According to r2SCAN+rVV10, the reaction P=O + H2 → P(H)-OH of one molecule with one P=O bond in borophosphosilicate glass (Si28B6P4O75, B:P:Si = 3:2:14) (at one 1.45 Å bond picked for a low product, with the attacked P bonded to 4 O, and the double bond's O to 1 P, before the molecule comes) (remark: the glass is a bond-switching model) has a Bader effective charge of the P being attacked of 3.74 e and a double-bond O Bader charge of -1.45 e.